Calculated properties

1. NiSi (space group Pnma, No. 62), freestanding (001) thin film (t = 0.84 nm), [010] transport at 300 K, 12 atomic layers, two Si-terminated surfaces with an as-cut outer Si–Ni interlayer distance of 0.59 Å: r2SCAN (remark: not checked against measurements; magnetic here, unlike the bulk, perhaps spuriously; another spin state competes) majority-spin ballistic conductance fraction G$_{maj}$/(G$_{maj}$ + G$_{min}$) 56 %
2. Sn(NMe2)4 adsorbed on a free monolayer of WS2, undissociated, 0.72 molecules/nm²: r2SCAN+rVV10 smallest interatomic distance between non-bonded adsorbate H and surface S atoms 2.80 angstrom, largest change in tin-nitrogen bond length on adsorption 0.010 angstrom
3. an extra Sb atom in phosphosilicate glass with one P to eight Si, mean over cells' lowest sites: HSE06 on r2SCAN geometries (remark: not checked against measurements; the glass is a bond-switching model) (3+/2+) defect level above the top of the valence band 1.67 eV, (2+/+) defect level above the top of the valence band 2.56 eV, (+/0) defect level above the top of the valence band 3.85 eV, (0/-) defect level above the top of the valence band 5.00 eV
4. *Si$_2$H$_6$ → *SiH$_3$SiH$_2$ + *H on Mo(321) predosed with chlorine to 7.2 atoms nm⁻², cell cross-section 1.11 nm^2: r2SCAN+rVV10//rev-vdW-DF2 (remark: the same calculation in rev-vdW-DF2 missed its lab check on clean surfaces' barriers; the layer rearranges into a higher form than its reference, and a lower one may exist; an adsorbate has partly split; an adsorbed state may be short-lived) reverse activation energy relative to the separately adsorbed products 1.77 eV
5. the reaction Si3H8* → SiH3SiH2* + SiH3* on Si-terminated TaSi2(10-12) precovered with 3.9 N(CH3)2 per nm², 1.53 nm² cell: harmonic transition-state theory on optB88-vdW//rev-vdW-DF2 (remark: the same calculation in rev-vdW-DF2 missed its lab check on clean surfaces' barriers; the surface itself rearranges; an adsorbed state may be short-lived; the layer rearranges into a higher form than its reference, and a lower one may exist; only an estimate, as no saddle converged) log10 k$_b$ (s⁻¹ per site, unit coverages) at 300 °C -5.0
6. amorphous oxide of In and Zn in the atomic ratio 1:1, In atom (bonded to 5 O; 3.49 Å from the defect) at an O vacancy with one H 4.2 Å away (charge +1; as H on metal; the missing O was bonded to 3 In and 1 Zn; the metals nearest to the vacant site are In at 2.0 Å, In at 2.3 Å, In at 2.5 Å, Zn at 2.6 Å and Zn at 2.6 Å): r2SCAN (remark: such values missed their lab check, which had only other elements; a learned potential made the glass) ¹¹⁵In quadrupole coupling C_Q (eQV_zz/h) -162 MHz, EFG tensor asymmetry 0.77
7. diamond(111), with one H on each top C atom, after adsorbing 13.7 H per nm², 0.88 nm² cell: RPBE//r2SCAN+rVV10 (remark: a rebuilt layer, which a real surface needn't reach; r2SCAN+rVV10 missed its lab check on level shifts) ΔE$_{vac}$ vs. the unmodified surface (referenced to the potential deep in the slab) -0.03 eV
8. the gas-phase ligand exchange WH3Cl3 + BH3 → WH4Cl2 + BH2Cl: r2SCAN-D4//ωB97X-D3(BJ) (remark: not checked against measurements) enthalpy change of the reaction at 298 K 12.0 kJ/mol
9. IrSi (space group Pnma, No. 62), iridium vacancy ($\mathrm{V_{Ir}}$) diffusion, self-diffusion, directions indexed in the cell with b the shortest and c the longest axis: r2SCAN ΔV$_{rel}$ (ground state) -3.9 Å3, defect relaxation volume in the saddle-point configuration 1.5 Å3
10. the reaction Hf(CH3)2Cp2* → Hf(CH2)(CH3)Cp2* + H* on Si-terminated HfSi(210) (axes b < c < a): harmonic transition-state theory on rev-vdW-DF2 (remark: this method missed its lab check on barriers) decadic logarithm of the forward rate coefficient in s⁻¹ at 200 °C 4.0, decadic logarithm of the forward rate coefficient in s⁻¹ at 300 °C 5.5, decadic logarithm of the forward rate coefficient in s⁻¹ at 400 °C 6.6, log10 k$_b$ (s⁻¹ per site, unit coverages) at 300 °C 2.6, log10 of the reaction probability per incident gas molecule at 300 °C -1.8
11. in-plane Ru diffusion at the Rh(111)/TiN(111) coincidence interface (N-terminated TiN), coincidence-site match of 16:13 surface cells, θ = 13.9°, TiN strain -0.4%, -0.4%: r2SCAN (remark: this method missed its lab check; an idealized interface) E(substitutional Ru) − E(most stable Ru state there) 0.00 eV, ΔE(Ru_Rh–V_Rh) vs. the lowest-energy Ru configuration there 0.41 eV
12. clean Co(0001) surface, band of the Mo-Cl stretch of Cl bonded to Mo (one mode per cell) at the reacting site after the step MoO2Cl2 → MoOCl2* + O*, supercell cross-section 0.8 nm²: rev-vdW-DF2 (remark: the product may have lower forms) avg. bond length (stretching bonds) 2.277 angstrom
13. non-crystalline SiOCN with 11 atom % H (represented by Si$_{40}$O$_{40}$N$_{18}$C$_{10}$H$_{14}$), reaction Si-C + HCl → Si-Cl + H-C of one molecule with one Si-C bond, reaction at Si having 2 Si–O and 2 Si–C bonds, cleaving a representative 2.02 Å bond to C that is 4-fold coordinated by Si at 100°, 110° and 122° to the cleaved bond: PBE0-D3(BJ) on r2SCAN+rVV10 geometries (remark: the glass is a bond-switching model; the highest of 2 saddles) calculated transition-state band gap at Γ 4.66 eV
14. CF2C(O)CHC(CF3)O adsorbed on Al/Cu-terminated θ-CuAl2(101): rev-vdW-DF2 (remark: this method missed its lab check) formation energy relative to H$_2$O(g), CH$_4$(g), HF(g) and H$_2$(g) 7.86 eV
15. am-Ga$_2$O$_3$, Ga atom (with a share of the trapped electrons; neighbours O at 1.93, 1.94 and 2.18 Å; nearest metal Ga at 2.45 Å; 2.33 Å from the defect) at an O vacancy (charge 0; the missing O was bonded to 3 Ga; nearest metals Ga at 2.1 Å, Ga at 2.1 Å, Ga at 2.3 Å, Ga at 3.0 Å and Ga at 3.2 Å): LAK on r2SCAN geometries (remark: such values missed their lab check; a learned potential made the glass) C_Q (e²qQ/h) of ⁷¹Ga 36.4 MHz, EFG tensor asymmetry 0.77
16. amorphous phase of InGaZnO$_4$ (3 K/ps quench), Zn atom (bonded to 5 O; to 4 O without the defect; 3.88 Å from the defect) at an O vacancy (charge 0; the missing O was bonded to 1 In, 1 Ga and 1 Zn; nearest metals Zn at 1.5 Å, In at 1.6 Å, Ga at 2.6 Å, Ga at 3.3 Å and In at 3.7 Å): r2SCAN (remark: such values missed their lab check; a learned potential made the glass) C_Q(⁶⁷Zn) 9.5 MHz, EFG tensor asymmetry 0.67
17. antipolar orthorhombic Pbca HfO$_2$ with cation fractions of 3.12% magnesium and 6.25% tantalum, σ = 0, single SQS configuration, Hf$_{29}$Ta$_2$MgO$_{64}$: r2SCAN+rVV10 average AIM (Bader) charge of Ta 3.04 e, average AIM (Bader) charge of Hf 2.73 e, average AIM (Bader) charge of Mg 1.78 e, average AIM (Bader) charge of O -1.36 e
18. Al$_2$O$_3$ on (0001)-oriented GaN, Ga atom (bonded to 2 O at 1.90 to 2.04 Å and 2 N at 1.92 to 1.93 Å; bonded to the added O; 0.8 Å into the GaN from the interface at the Ga face (0001) of GaN) at an N vacancy with added O (charge +1; 1.5 Å into the GaN from the interface at the Ga face (0001) of GaN) in a stack: HSE06 ΔSCF (remark: atoms' shifts narrowly missed their lab check; one small model of the interface; the glass has partly ordered) Ga 2p binding energy shift with respect to the same atom without the defect 0.93 eV
19. interstitial O near the interface of amorphous SiO2 on amorphous InGaZnO4, 1.8 Å into the amorphous InGaZnO4 from interface 1, bonded to 1 In + 1 Si + 1 Zn at charge +2, bonded to 1 In + 1 Si + 1 Zn at charge -2: HSE06 (remark: one site in one model; shallow levels aren't counted; includes a wider rearrangement of the stack; the defect moves or rebonds away from this site; its depth differs with its charge) stable charge state at the VBM of amorphous InGaZnO$_4$ 2 e, defect charge state with the Fermi level at the conduction band edge of amorphous InGaZnO$_4$ -2 e
20. cubic GaAs, ruthenium interstitial, net magnetization 1 μB (q = +1), 2 μB (q = 0): DD-r2SCAN (remark: such values missed their lab check) reorganization energy in charge state +1, from the optimized geometry of charge state 0 0.17 eV, Huang–Rhys factor for lattice relaxation after the charge-state change 0 → +1, evaluated in charge state +1 13, effective phonon energy at charge +1, +1/0 configuration coordinate 13 meV, reorganization energy in charge state 0, from the optimized geometry of charge state +1 0.17 eV, Huang–Rhys factor for lattice relaxation after the charge-state change +1 → 0, evaluated in charge state 0 13, effective phonon energy at charge 0, +1/0 configuration coordinate 12 meV
21. a-InGaZnO (In:Ga:Zn = 1:2:1), O atom (bonded to 2 In, 1 Ga and 1 Zn at 1.85 to 2.39 Å), pristine structure from quench run 5: LAK on r2SCAN geometries (remark: such values missed their lab check; a learned potential made the glass) nuclear quadrupole coupling constant C_Q of ¹⁷O 3.78 MHz
22. the gas-phase silylation CrO2Cl2 + Si2Cl6 → CrO2(SiCl3)Cl + SiCl4: r2SCAN-D4//ωB97X-D3(BJ) (remark: not checked against measurements; a species has a lower, rearranged form) enthalpy change of the reaction at 298 K -15.4 kJ/mol
23. aqueous cleavage of the Si-O bond of Si(CH3)2-O in the ring Si(CH3)2O(SiH2O)3 (a cluster model of a low-k organosilicate) by water (helped by H3PO4), reactants plus 3 explicit H2O, etchant conc. 1 M, direct non-adduct route: B3LYP-D4/C-PCM (remark: this method missed its lab check) Gibbs free energy at 25 °C of the upper point relative to the lower point (points taken from the ωB97M-V barrier) 100.5 kJ/mol
24. 4H-SiC, substitutional vanadium impurity at the silicon site next to interstitial carbon, 4H phase, +1 charge state, C_3v configuration: r2SCAN (remark: the ground state's spin is unsure) C-C bond distance at the defect site 1.323 angstrom, net spin magnetic moment 2 Bohr magnetons
25. a single Ga adatom on Ag(111): RPBE (remark: the same calculation in r2SCAN+rVV10 missed its lab check on metal adatoms) atomic adsorption energy with respect to the isolated atom (negative means binding) -1.750 eV
26. an extra N atom in amorphous Ti35Al15N50, mean over cells, without zero-point energy: PBEsol on rescaled r2SCAN geometries (remark: not checked against measurements; an unconverged hop may be higher; exchange with the host's own atoms wasn't searched, and may be easier; for H in metallic glasses such barriers are mostly above the measured ones; a learned potential made the glass) permeation activation energy E$_P$ per atom with respect to N$_2$ gas 1.36 eV, diffusion activation energy 3.40 eV
27. aqueous-phase Si–Br bond breaking induced by the OH⁻ ion in Si(SiH$_3$)$_3$–Br (model cluster for halogen-etched silicon), no additional explicit H2O molecules, 1 mol/L etchant, direct route without an adduct: r2SCAN-D4/SMD//B3LYP-D4 (remark: this method missed its lab check; no saddle was found, so a constrained structure stands in for it; with so few waters the separated reactants lie too high, so the etchant seems too reactive) ΔG(separated reactants → TS, 25 °C) for concerted Si–O formation and Si–Br cleavage 17.3 kJ/mol
28. AlGaSb$_2$ (space group P-4m2, No. 115), substitutional iridium impurity at the aluminum site, alloy with ordered site occupancies: r2SCAN+rVV10 with HSE06 band edges lowest thermodynamically stable charge state -1 e
29. gaseous TaF5(py), name: pentafluoro(pyridine)tantalum: binary-encounter-Bethe (BEB) theory on G0W0 levels//ωB97X-D3(BJ) (remark: not checked against measurements) total electron-impact ionization cross section at 100 eV 21.6 Å², total electron-impact ionization cross section at 200 eV 18.8 Å², total electron-impact ionization cross section at 500 eV 11.9 Å², total electron-impact ionization cross section at 1000 eV 7.41 Å²
30. bare β-Si3N4(0001), C atom (bonded to 3 H and Al, and to Si of the surface) of intact adsorbed AlMe2(OiPr), coverage 0.67 per nm²: PBEsol ΔSCF on r2SCAN+rVV10 geometries (remark: not checked against measurements; the surface is metastable, as it has a lower form; at best metastable, as a reacted form is lower) C 1s core-electron binding energy shift (ΔCEBE) relative to C attached to 3 H and Al in an isolated (CH3)2AlOCH(CH3)2 molecule 1.52 eV
31. a-InGaZnO (In:Ga:Zn = 2:1:3), O atom (bonded to 2 In and 2 Zn; 2.84 Å from the defect) at an O vacancy holding one H (charge -1; as H on metal; the missing O was bonded to 1 Ga and 3 Zn; nearest metals Ga at 1.8 Å, Zn at 1.9 Å, Zn at 2.5 Å, Zn at 2.9 Å and Zn at 3.3 Å): HSE06 on r2SCAN geometries (remark: such values missed their lab check; a learned potential made the glass; it may ionize in a larger cell; metals trap two of the electrons, and in HSE06 such forms are almost never as stable as charge +1) nuclear quadrupole coupling constant C_Q of ¹⁷O -2.57 MHz
32. the reaction Rh(Me-amd)(CO)2* → Rh(CH3NC(CH3)NCH2)(CO)2* + H* on Rh(111) precovered with 5.1 C2H5 per nm², 1.57 nm² cell, Me-amd: N,N'-dimethylacetamidinate: rev-vdW-DF2 (remark: this method missed its lab check on clean surfaces' barriers; any barrier to entering the layer is left out) energy of the activated complex relative to the reactant in the gas phase -0.53 eV